Simulation summary

amorphous SiO₂ surface with an OH density of 4.1 nm⁻², reaction OH* + Hhfac → hfac* + H2O (Hhfac = hexafluoroacetylacetone (enol)), 1.45 nm² supercell by r2SCAN+rVV10 (remark: not checked against measurements; one patch of a glass that a learned potential made; the slab has a lower form) → reaction energy from the separated reactants to the adsorbed products -0.39 eV, net reaction energy with reactants and products at infinite separation 0.00 eV, desorption energy of the gaseous by-product 0.39 eV
regular O atom near the a-Al₂O₃/a-InGaZnO₄ interface, 1.6 Å into the amorphous InGaZnO4 from interface 2, total charge +1, reaction: O-H → H on another O, sought towards the channel's middle by HSE06 + transition-state theory with a kT/h prefactor (remark: one path at one site in one model; an end point may not be fully relaxed; may include a change elsewhere in the stack; the products have a lower arrangement; not checked against measurements) → log10 of the ZPE-corrected reverse rate constant in s⁻¹ at 125 °C 8.5, log10 of the ZPE-corrected reverse rate constant in s⁻¹ at 400 °C 10.5
corundum (Al₂O₃), Se atom occupying an O lattice site by DD-RSH-CAM (remark: an unsure finite-size correction; the carriers may be the host's own; a charge may not be stable; the host's gap may be too wide) → transition level ε(+6/+5) measured from the VBM 1.43 eV, transition level ε(+6/+5) measured down from the CBM 8.55 eV
asymmetric 27.8° grain boundary (2 -8 7)/(-10 4 1) (Σ13) in fluorite NiSi2 by PBEsol (remark: not checked against measurements) → GB energy 1.1 J/m^2
D022 TaNi3 (I4/mmm), r2SCAN structure by LAK → ρ₀λ product along a (constant mean free path approximation) 13.7 ×10⁻¹⁶ Ω m², ρλ along the c axis at constant λ 13.3 ×10⁻¹⁶ Ω m², resistivity × mean free path (constant MFP, based on direction-averaged conductivity) 13.6 ×10⁻¹⁶ Ω m²
wurtzite GaN, Ar interstitial defect by r2SCAN with HSE06 band edges (remark: the carriers may be the host's own; a lower state may be missing; the host's gap may be too narrow) → transition level ε(+2/+1) measured from the VBM 0.56 eV, transition level ε(+2/+1) measured down from the CBM 2.66 eV, transition level ε(+1/0) measured from the VBM 1.47 eV, transition level ε(+1/0) measured down from the CBM 1.75 eV
the gas-phase ligand exchange IrH(CO)4 + Al(CH3)3 → Ir(CH3)(CO)4 + AlH(CH3)2 by transition-state theory with Eckart tunneling on ωB97M-V//ωB97X-D3(BJ) (remark: not checked against measurements) → log10 P_rxn (per collision, T = 100 °C, high-pressure limit) -31.4, log10 P_rxn (per collision, T = 200 °C, high-pressure limit) -25.9, log10 P_rxn (per collision, T = 300 °C, high-pressure limit) -22.3, log10 P_rxn (per collision, T = 400 °C, high-pressure limit) -19.8
low-density a-InGaZnO₄ (ρ = 4.75 g/cm³), O atom (bonded to 2 In and 2 Zn; 3.12 Å from the defect) at interstitial H (charge -1; as H on metal; nearest metals In at 1.9 Å, In at 2.1 Å, In at 2.8 Å, In at 2.8 Å and Zn at 2.9 Å) by HSE06 on r2SCAN geometries (remark: such values missed their lab check; a learned potential made the glass; the structure isn't a minimum in HSE06; usually not the lowest form at this charge; the sign means little, as η is near 1) → nuclear quadrupole coupling constant C_Q of ¹⁷O 2.26 MHz
In-Ga-Zn oxide (amorphous, 2:1:1 metal atomic ratio), O atom (bonded to 3 In and 1 Zn; 3.78 Å from the defect) at interstitial H (charge +1; as a hydroxyl; nearest metals Ga at 2.4 Å, In at 2.5 Å, Zn at 2.6 Å, In at 2.6 Å and Zn at 3.0 Å) by LAK on r2SCAN geometries (remark: such values missed their lab check; a learned potential made the glass) → nuclear quadrupole coupling constant C_Q of ¹⁷O 2.13 MHz
TaI₂(ads) → TaI(ads) + I(ads) on Si-terminated TaSi₂(10-12) by r2SCAN+rVV10//rev-vdW-DF2 (remark: the same calculation in rev-vdW-DF2 missed its lab check; the surface itself rearranges) → intrinsic activation energy of the surface step, from the adsorbed reactant 0.20 eV
reconstructed clean β-Ga₂O₃(010) surface after replacement of 5.1 O atoms per nm² with 2 Br each, reaction O(surface) + Br2(g) → 2 Br(surface) + 1/2 O2(g), 1.37 nm² surface cell by HSE06//r2SCAN+rVV10 (remark: not checked against measurements; a rebuilt layer, which a real surface needn't reach) → coverage-averaged reaction energy, 0 → this coverage -0.19 eV
wurtzite Al0.75Sc0.25N with Zn on 8.33% of the cation sites and O on 8.33% of the anion sites, stress-free, one quasi-random Al32Sc12Zn4N44O4 cell, lowest unconstrained path found for polarization reversal in 48 formula units by r2SCAN (remark: not checked against measurements) → polarisation switching barrier 79.0 meV per formula unit
freestanding (100)-oriented nonpolar Pbcn Hf₀.₅Zr₀.₅O₂ thin film with a thickness of 8 cation layers, indices in the a, b, c = 4.9, 5.7, 5.2 Å setting, Hf/Zr alternating plane by plane, adsorbate-free by r2SCAN+rVV10 (remark: not checked against measurements) → cation layer 1 effective coordination number (layers numbered from the surface, mean of top and bottom) 4.7, cation layer 2 effective coordination number (layers numbered from the surface, mean of top and bottom) 5.9, cation layer 3 effective coordination number (layers numbered from the surface, mean of top and bottom) 5.85, cation layer 4 effective coordination number (layers numbered from the surface, mean of top and bottom) 5.8
single layer of Ga₂Se₃ adopting an α-In₂Se₃-type lattice, at +1% biaxial strain, in a form with sixfold metals and the middle anion centred (AbCaB), on the polar form's lattice by r2SCAN+rVV10 (remark: not checked against measurements) → energy relative to the polar form 508.80 meV per 5-atom cell
In-Ga-Zn oxide (amorphous, 4:1:1 metal atomic ratio), O atom (bonded to 2 In and 1 Ga; 1.56 Å from the defect) at interstitial H (charge -1; as a hydroxyl; nearest metals In at 2.4 Å, In at 2.4 Å, In at 2.5 Å, In at 2.9 Å and Ga at 3.0 Å) by r2SCAN (remark: such values missed their lab check; a learned potential made the glass; metals trap two of the electrons, and in HSE06 such forms are almost never as stable as charge +1; includes a lasting rearrangement of the glass) → nuclear quadrupole coupling constant C_Q of ¹⁷O 4.08 MHz, EFG asymmetry parameter η 0.27
stack of HfO₂ (monoclinic, (010) orientation) between TiN(001) electrodes with its oxygen content raised by 7.5 atoms/nm², O atom (bonded to 2 Ti at 1.76 to 2.13 Å and 1 Hf at 2.09 Å; 3.1 Å from the defect's centre; 2.0 Å into the monoclinic HfO2(010) from the electrode's outer plane) at Si on Hf's site (3.4 Å into the monoclinic HfO2(010) from the electrode's outer plane) in a stack by LAK ΔSCF on r2SCAN geometries (remark: atoms' shifts narrowly missed their lab check; one small model of the interface; the shift's zero is unsure by a few tenths of an eV) → ΔBE(O 1s) vs. the defect-free m-HfO₂(010) mean at 3–5.5 Å from the metal -0.85 eV